DFT results

amorphous WO3 with 4.1 OH per nm² (a model of tungsten's native oxide), carrying the product of O-H* + Ru(EtCp)2 → O-Ru(EtCp)* + EtCpH, H2 adsorbed, A = 1.46 nm² per cell by transition-state theory on r²SCAN+rVV10 (remark: not checked against measurements; one patch of a glass that a learned potential made) → kB T² d ln k_des/dT for molecular desorption at 250 °C 0.34 eV, lg(A/s⁻¹) for desorption of the undissociated molecule, T = 250 °C 15.4, log10[k_des,mol (s⁻¹)] at 150 °C 11.3, log10[k_des,mol (s⁻¹)] at 250 °C 12.1, log10[k_des,mol (s⁻¹)] at 350 °C 12.6, log10[k_des,mol (s⁻¹)] at 450 °C 13.0
amorphous InGaZnO4 of low density (4.75 g/cm³), O atom (bonded to 2 In and 1 Ga; 3.32 Å from the defect) at interstitial H (charge -1; as H on metal; nearest metals Zn at 1.7 Å, In at 1.9 Å, In at 3.4 Å, Zn at 3.5 Å and Ga at 3.5 Å) by LAK on r²SCAN geometries (remark: such values missed their lab check; a learned potential made the glass; usually not the lowest form at this charge; includes a lasting rearrangement of the glass) → ¹⁷O NMR quadrupolar coupling parameter C_Q -4.95 MHz
substoichiometric antipolar Pbca HfO2 missing 1.56% of its oxygen atoms, with the vacancies uncompensated, epitaxially constrained to the polar phase's 0% biaxially strained (111) plane, in its own most stable orientation, Hf32O63 cell by r²SCAN+rVV10 (remark: not checked against measurements) → theoretical VBM–CBM gap (counting any defect levels) 2.09 eV
ZnF2 (110), reaction Zn* + 2 F* + 2 HBr(g) → Zn vacancy + ZnBr2(g) + 2 HF(g) at a top Zn atom (originally bonded to 5 F), surface area of 1.65 nm² per cell by ωB97M-V//r²SCAN+rVV10 (remark: r2SCAN+rVV10 missed its lab check on which materials etch) → overall reaction energy, normalised to the number of atoms removed 2.15 eV
beta-N4Si3 in P6_3/m, hexagonal, O–vacancy complex (O_N–V_N), charge +1, spin 1/2, on the N site with 3 Si at a mean 1.73 Å and the N site with 3 Si at a mean 1.74 Å, about Cs symmetry, nucleus: Si with 3 N at 1.72 to 1.75 Å, 2.71 Å from the atom with the most spin by HSE06 (remark: this charge is never the stable one) → ∫(ρ↑ − ρ↓) dV over the atom's Voronoi cell 0.171 electrons, s-orbital spin population in the atom's PAW sphere 0.027 electrons, atomic p spin population ρp (PAW sphere) 0.051 electrons, d-projected spin magnetization within the atom's PAW sphere 0.009 electrons
clean Ru(0001), band of the umbrella of CH3 bonded to C (one mode per cell) at the reacting site after the step EtSH → SEt* + H* (EtSH dissociates at a bond to H), in-plane cell area of 1.0 nm² by PBEsol (remark: not checked against measurements; the product may have lower forms) → IR intensity per cell from the dynamic dipole normal to the surface 0.0 km/mol
alpha-Al2O3, Gd-for-Al substitution, neutral charge state by r2SCAN → off-center displacement of Gd 0.41 Å
rutile SnO2 in P42/mnm, Hf on Sn's site, in its lowest form at each charge by r2SCAN (remark: not checked against measurements) → lowest principal value of the force dipole tensor at defect charge q = 0 (positive when it dilates the crystal) 1.5 eV, second-largest principal component of the elastic dipole tensor for charge state 0 (positive if the defect expands the lattice) 2.5 eV, largest principal value of the elastic dipole tensor in charge state 0 (positive for lattice expansion) 2.7 eV
Si, interstitial Sc atom, charge +2, spin 1/2, about C3v symmetry, nucleus: Si with 4 Si at 2.33 to 2.35 Å, 4.82 Å from the atom with the most spin by HSE06 (remark: the isotropic part lacks core polarization) → isotropic ²⁹Si hyperfine parameter A_iso -19.1 MHz, anisotropic part b of the silicon-29 hyperfine interaction (where A∥ = a + 2b) 0.05 MHz
gas-phase reaction TaCl2(NMe2)3 → TaCl(NMe2)3 + Cl by a collision-limit estimate on ωB97M-V//PBE0-D3(BJ) (remark: not checked against measurements) → upper-bound log10 k(p→∞) at 200 °C, with k in s⁻¹ -26.7, upper-bound log10 k(p→∞) at 300 °C, with k in s⁻¹ -19.1, upper-bound log10 k(p→∞) at 400 °C, with k in s⁻¹ -13.8
gas-phase dissociative electron attachment e⁻ + GeMe2(SiH3) → GeMe(SiH3)⁻ + CH3 by PBE0-D3(BJ)//ωB97X-D3(BJ) (remark: not checked against measurements) → thermodynamic threshold energy at 0 K 0.95 eV
PhSH adsorbed on TiN(111), with a full layer of O in the places of the next N, coverage 1.08 per nm², intact by r²SCAN+rVV10 (remark: not checked against measurements; an idealized termination) → adsorption energy (negative if bound) -0.68 eV